Simulation summary

| formula | space group | theory | result |
|---|---|---|---|
| BaSrBi | P4/nmm, #129 | r2SCAN+rVV10 | nearest neighbours (Sr–Bi) 3.56 Å; nearest neighbours (Ba–Bi) 3.68 Å |
| CaZn5Al7 | Imm2, #44 | DFT-r2SCAN | volume 16.6 Å³/atom |